Computed values

Within r2SCAN, a random alloy of Nb2Ga0.5Sn0.5C (P63/mmc) is found to have a volume of 15.2 Å³/atom.

an AsS2(-111) slab (P-1) (top layer AsS, then S) was studied in r²SCAN+rVV10, where its surface relaxation Δz of the outer As atoms (relative to the slab center, outward positive) equals -0.38 Å and its surface relaxation Δz of the outer S atoms (relative to the slab center, outward positive) equals 0.04 Å.

The Sc_Hf–Li_i pair in monoclinic HfO2 (P2_1/c) was studied in PBE0 (remark: some electrons of Sc_Hf–Li_i(-1) may be the host's own), where its acceptor level (0/−) above E_v equals 6.06 eV.

Within r²SCAN with HSE06 band edges, H_i in TiAs2O7 (C2/c) is found to have a donor level (+/0) above E_v of 3.80 eV and a donor level (+/0) below E_c of 0.78 eV.

F_i in BaZnF4 (Cmc2_1) (under the most favorable growth conditions for the defect) was studied in r²SCAN with HSE06 band edges, where its formation energy for E_F in the middle of the band gap equals -0.50 eV.

Migration of the P interstitial in corundum Al2O3 (-1 charge state) was studied in HSE06, where its migration barrier in all three dimensions equals 1.16 eV.

Within r²SCAN+rVV10, GdAtBr2 (C2/m) is found to have an exfoliation energy of 10.7 meV/Å², a layer exfoliation energy (ΔE_exf) of 63 meV atom⁻¹, a monolayer ionization energy of 6.93 eV and a monolayer EA of 4.10 eV.

Co_Cu in chalcopyrite CuGaS2 was studied in DD-RSH-CAM, where its donor level (+/0) above E_v equals 2.56 eV and its donor level (+/0) below E_c equals 0.21 eV.

The (100) surface of Sr2ZrTiO6 (I4/m) (ending in O over O and Sr2ZrTiO2, from the bulk band edges) was studied in HSE06, where its VBM depth below vacuum equals 7.03 eV.

a Cu2Mg7O9(023) slab (P-1) (top layer Cu2Mg7O9, then Cu2Mg7O9, from the bulk band edges) was studied in HSE06, where its electron affinity (EA) equals 1.81 eV.

Within r²SCAN with HSE06 band edges, Ga_Zn in ZnGaON (Pca2_1) (μ_i fixed by the host's decomposition phases) is found to have a formation energy for E_F in the middle of the band gap of -0.57 eV.

F_i in scheelite-type SrZnF4 was studied in r²SCAN with HSE06 band edges (remark: further charges may be stable), where its emission bandwidth at 300 K for electron capture by a center of charge 0 equals 0.86 eV.

Sr_Ca in SrCa2O3 (P-3m1) (under the most favorable growth conditions for the defect) was studied in r²SCAN with HSE06 band edges, where its formation energy at the VBM for charge state 0 equals 0.14 eV.

LiSO3Cl (C2/m) was studied in HSE06, where its computed band gap energy E_g of the free-standing monolayer equals 7.06 eV.

Within HSE06, the Al_B–V_N pair in h-BN (remark: Al_B–v_N(-1) has rearranged away from the named sites) is found to have a net spin moment at charge -1 of 0 μB.

Within r²SCAN with HSE06 band edges, Zr_i in ZrSi2O6 (C2/c) is found to have an unpaired-spin count for q = -2 of 0.00.

Within r2SCAN, a Sc3Cu4Ge4(001) slab (Immm) (top layer a half layer of Sc, then ScGe2) is found to have a work function φ of 2.89 eV.

Within HSE06, La_Sr in α-NaFeO2-type SrHfN2 (R-3m) is found to have a donor level (+/0) above E_v of 1.19 eV and a donor level (+/0) below E_c of 0.00 eV.

Within DD-RSH-CAM, V_S in LaCuOS (P4/nmm) is found to have a double acceptor level (−/2−) above E_v of 3.13 eV and a double acceptor level (−/2−) below E_c of 0.41 eV.

an orthorhombic BaSi2(100) slab (Pnma) (top layer Ba, then Si, Ba and 3 Si, from the bulk band edges) was studied in r2SCAN, where its VBM depth below vacuum equals 3.44 eV.

V_Zn in AgZn2GaSe4 (I-42m) (under the most favorable growth conditions for the defect) was studied in r²SCAN with HSE06 band edges, where its formation energy at the VBM for charge state +3 equals 2.16 eV, its formation energy at the VBM for charge state +2 equals 1.70 eV, its formation energy at the VBM for charge state +1 equals 2.09 eV, its formation energy at the VBM for charge state 0 equals 1.93 eV, its formation energy at the VBM for charge state -1 equals 2.23 eV and its formation energy at the VBM for charge state -2 equals 2.72 eV.

Within HSE06, V_As in MgSnAsP (I2_12_12_1) is found to have a donor level (+/0) above E_v of 0.64 eV, a donor level (+/0) below E_c of 1.07 eV, an acceptor level (0/−) above E_v of 0.88 eV and an acceptor level (0/−) below E_c of 0.83 eV.

The V_In–V_O pair in cubic In2O3 was studied in r2SCAN, where its metastable donor level (+/0) above E_v equals 0.56 eV and its metastable acceptor level (0/−) above E_v equals 0.74 eV.

an InWO4(001) slab (P2_1/c) (top layer O, then O and InW) was studied in r²SCAN+U, where its half the trace of the surface stress tensor (tensile positive) equals 1.5 N/m.

V_Rh in Sr6YRh(BO3)6 (R-3) was studied in r²SCAN with HSE06 band edges (remark: further charges may be stable), where its transition level (+/2−) above E_v equals 0.53 eV, its transition level (+/2−) below E_c equals 3.86 eV, its triple acceptor level (2−/3−) above E_v equals 1.42 eV and its triple acceptor level (2−/3−) below E_c equals 2.97 eV.

V_Cu in SrCuScS3 (Cmcm) was studied in DD-RSH-CAM (remark: further charges may be stable), where its transition level (+/−) above E_v equals 0.30 eV and its transition level (+/−) below E_c equals 2.09 eV.

an Ag2PdO2(001) slab (Immm) (top layer AgO, then Pd) was studied in r2SCAN, where its surface relaxation Δz of the outer O atoms (relative to the slab center, outward positive) equals 0.01 Å and its surface relaxation Δz of the outer Ag atoms (relative to the slab center, outward positive) equals -0.03 Å.

A random alloy of Gd0.5Er0.5VO4 (I41/amd) was studied in r2SCAN, where its mean absolute spin magnetic moment in Gd atomic spheres with the Er 4f moments omitted equals 6.87 μB.

Within r2SCAN, dilute O_N in MgZr5N6 (C2/m) is found to have a solution energy E_sol at solute saturation of 1.35 eV and a volume difference relative to the pure host of 0.0 Å³ per solute atom.

a LiCa3OsO6(10-11) slab (R-3c) (top layer a half layer of LiCa, then O, from the bulk band edges) was studied in r2SCAN, where its electron affinity (EA) equals 2.58 eV.

Al on Sc's site next to Mg on Sc's site in cubic Sc2O3 (Ia-3) was studied in HSE06, where its acceptor level (0/−) above E_v equals 0.95 eV and its acceptor level (0/−) below E_c equals 4.74 eV.

Within HSE06, the (110) surface of Ba2RuF8 (C2/m) (ending in F over Ba, from the bulk band edges) is found to have a VBM depth below vacuum of 6.71 eV.